Simulation summary

When nickel incorporated on the silicon sublattice (Ni$_{Si}$) in Sc$_3$SiC [Pm$\bar{3}$m, #221] (1 of 7 replaced) is calculated with r²SCAN+rVV10, the density of states within about 0.4 eV of the Fermi level is 0.370 states/eV per atom.
When a neutral vacancy on the tungsten sublattice (v$_{W}$) (site 2 of 3) in vanadium tungsten nitride (VW$_3$N$_4$) [Pmm2, #25] (32 atoms/cell) is calculated with AM05, the density of states within about 0.4 eV of the Fermi level is 0.406 states/eV per atom.
We ran HSE on lead incorporated on the palladium sublattice (Pb$_{Pd}$) in MoSi2-type Ti$_2$Pd [I4/mmm, #139] (1 of 9 replaced) and found that its density of states within about 0.4 eV of the Fermi level is 0.515 states/eV per atom.
We ran r²SCAN+rVV10 on a neutral Pd vacancy (10-fold site) in Pd7ZnAs2Te2 [I4/mmm] (24-atom cell) and found that its density of states within about 0.4 eV of the Fermi level is 0.412 states/eV per atom.
When Sn$_6$Ge$_{14}$As [Cm, #8] (dopants close together) is calculated with GGA-PBEsol, the density of states within about 0.4 eV of the Fermi level is 0.139 states/eV per atom.
We ran r²SCAN+SOC on selenium incorporated on the nitrogen sublattice (Se$_{N}$) in hafnium zinc nitride (Hf$_3$Zn$_3$N) [Fd$\bar{3}$m, #227] (1 of 4 replaced) and found that its density of states within about 0.4 eV of the Fermi level is 0.534 states/eV per atom.
We ran HISS on neutral antisite palladium on the zinc sublattice (Pd$_{Zn}$) in intermetallic RhPdZnGa [P4mm, #99] (32 atoms/cell) and found that its density of states within about 0.4 eV of the Fermi level is 0.198 states/eV per atom.
When monoclinic BiCd2NaKSb [Cm, #8] is calculated with TM, the density of states within about 0.4 eV of the Fermi level is 0.093 states/eV per atom.
When arsenic incorporated on the selenium sublattice (As$_{Se}$) (site 3 of 3) in Nb$_2$W$_2$S$_5$Se$_3$ [P1, #1] (1 of 6 replaced) is calculated with rVV10, the density of states within about 0.4 eV of the Fermi level is 0.590 states/eV per atom.
When a neutral vacancy on the tellurium sublattice (V$_{Te}$) in silver telluride (Ag$_3$Te) [C2/m, #12] (32 atoms/cell) is calculated with r²SCAN, the density of states within about 0.4 eV of the Fermi level is 0.189 states/eV per atom.
When lanthanum rhodium antimonide (LaRhSb$_2$) [C2/m, #12] is calculated with r²SCAN+SOC, the density of states within about 0.4 eV of the Fermi level is 0.707 states/eV per atom.
When gallium incorporated on the gold sublattice (Ga$_{Au}$) (site 1 of 2) in intermetallic YAu$_3$ [Pmmn, #59] (1 of 24 replaced) is calculated with r²SCAN, the density of states within about 0.4 eV of the Fermi level is 0.344 states/eV per atom.
When a neutral carbon self-interstitial (C$_{i}$) in TiHfCN [P4/mmm, #123] (32 atoms/cell) is calculated with GGA-PBEsol, the density of states within about 0.4 eV of the Fermi level is 0.289 states/eV per atom.
When mercury incorporated on the indium sublattice (Hg$_{In}$) (next to 5 In and 6 Pd) in intermetallic PdIn [C2/m, #12] (1 of 15 replaced) is calculated with r²SCAN, the density of states within about 0.4 eV of the Fermi level is 0.357 states/eV per atom.
We ran r²SCAN+D3(BJ) on neutral antisite iridium on the lanthanum sublattice (Ir$_{La}$) in LaIrGe$_2$Si [I4mm, #107] (25 atoms/cell) and found that its density of states within about 0.4 eV of the Fermi level is 0.306 states/eV per atom.
When Ge substituting for Sn in ZrAgZnSn [Pmmm] (1 in 8) is calculated with r²SCAN+rVV10, the density of states within about 0.4 eV of the Fermi level is 0.329 states/eV per atom.